With PET-OMAD-S (machine-learned potential), we obtain for rock-salt scandium bismuthide (Fm-3m, No. 225) a bulk modulus of 59 GPa.

Calculations on Sn3Si2 (R3m) with MACE-MPA-0 (machine-learned potential) yield a bulk modulus of 56 GPa.